## bare amorphous InGaZnO4, surface Zn atom (bonded to 3 O, and to N of the adsorbate; 1.5 Å below the adsorbate-free surface's top heavy atom) beside intact adsorbed Hf(NMe2)4, coverage 0.86 per nm²
HSE06 ΔSCF on r²SCAN+rVV10 geometries results
remark: its lab check passed, but had no case like this; one small patch, and a learned potential made the glass; partly dissociated, with a bond stretched by over 18%
Zn 2p3/2 binding energy shift relative to the substrate peak: 0.31 eV